Simulation summary

| formula | symmetry | system | functional | remark | surface energy [J/m2] |
|---|---|---|---|---|---|
| MnCr2V | F-43m | (1 1 0) surface, 6.0 Å film | DFT-PBEsol | doubtful | 3.49 |
| Sn2STe | Pmc21 | (0 1 0) surface, 13.8 Å film | vdW-DF3-opt1 | doubtful: it includes the strain energy of another functional's geometry | 0.38 |
| Cr5Rh | P4/mmm | (110) surface, 8.0 Å film | DFT-PBEsol | doubtful | 3.12 |
| Sc6SeS5 | C2/m | (0 1 0) surface, 16.5 Å film | SG4 | doubtful: it includes the strain energy of another functional's geometry | 1.19 |
| Hf3Ca2O8 | C2/m | (1 0 0) surface, 10.5 Å film | OFR2 | doubtful: it includes the strain energy of another functional's geometry | 0.83 |
| MoTi4 | I4/m | (1 1 0) surface, 10.1 Å film | DFT-PBEsol | - | 1.84 |
| Sn4Bi2P | R-3m | (10-11) surface, 11.0 Å film | TM | doubtful: it includes the strain energy of another functional's geometry | 0.52 |
| Rh3TiSc2 | P4/mmm | (1 1 0) surface, 8.8 Å film | MACE-MPA-0 (machine-learned potential) | - | 1.50 |
| ZnLiRbO2 | I-4m2 | (1 0 0) surface, 5.2 Å film | DFT (r2SCAN) | - | 0.93 |
| InLiSi2O6 | C2/c | (0 0 1) surface, 7.6 Å film | SevenNet-l3i5 (machine-learned potential) | - | 1.28 |
| Zr2HfSc | Pnma | (0 0 1) surface, 12.8 Å film | DFT (r2SCAN) | - | 1.84 |
| TaTi | P4/nmm | (0 0 1) surface, 19.3 Å film | hybrid DFT (HSE06) | doubtful: it includes the strain energy of another functional's geometry | 1.51 |
| HgMgTe2 | Pmn21 | (1 0 0) surface, 6.9 Å film | SCAN+rVV10 | doubtful: it includes the strain energy of another functional's geometry | 0.35 |
| Y3PtPd2In3 | P-62m | (10-10) surface, 6.6 Å film | DFT-PBEsol | - | 1.44 |
| Zr8CN2 | C2/m | (0 1 0) surface, 11.5 Å film | PET-OMAD-S (machine-learned potential) | - | 1.80 |
| Mo6WNb2 | C2/m | (1 0 0) surface, 6.1 Å film | DFT-PBEsol | - | 3.44 |
| SnVTi2 | P4/mmm | (1 1 0) surface, 7.0 Å film | hybrid DFT (HSE06) | doubtful: it includes the strain energy of another functional's geometry | 1.79 |
| Ag8P | I4/mmm | (100) surface, 8.6 Å film | DFT (r2SCAN) | - | 0.91 |
| GaZnCa6 | I4/mmm | (1 0 0) surface, 7.8 Å film | DFT-PBEsol | - | 0.62 |
| AgSbTe2 (silver antimony telluride) | C2/m | (0 1 0) surface, 8.6 Å film | DFT-PBEsol | - | 0.43 |
| Pt2Ru5 | Immm | (0 1 0) surface, 9.5 Å film | PET-MAD-S 1.6 (machine-learned potential) | - | 2.82 |
| InPtMg | I4mm | (1 0 0) surface, 15.6 Å film | DFT-PBEsol | - | 1.26 |
| RuEu2H6 | Fm-3m | (1 1 0) surface, 7.8 Å film | DFT-PBEsol | - | 0.83 |
| ZnW4Ta5 | P4/mmm | (1 0 1) surface, 6.3 Å film | r2SCAN+SOC | doubtful: it includes the strain energy of another functional's geometry | 3.54 |
| SnAg2S2Se | Cmc21 | (1 0 0) surface, 18.3 Å film | PET-MAD-S 1.6 (machine-learned potential) | - | 0.18 |
| HgCd4O5 | I4/m | (0 0 1) surface, 9.4 Å film | SevenNet-0 (machine-learned potential) | - | 0.47 |
| HgCd2S3 | Cmc21 | (1 0 0) surface, 18.6 Å film | PET-OMAD-S (machine-learned potential) | - | 0.37 |
| Zn3Pd | Pm-3m | (1 1 1) surface, 6.6 Å film | PET-OMat-S (machine-learned potential) | - | 0.76 |
| CdBaAsF | P4/nmm | (1 0 0) surface, 8.8 Å film | WC | doubtful: it includes the strain energy of another functional's geometry | 0.75 |
| MnGaAl2 | I4/mmm | (100) surface, 5.6 Å film | PET-OMat-S (machine-learned potential) | - | 1.31 |
| RhTi2 | Cmcm | (0 0 1) surface, 6.5 Å film | DFT-PBEsol | - | 2.17 |
| Fe3Ge | Fm-3m | (110) surface, 4.0 Å film | DFT-PBEsol | - | 2.11 |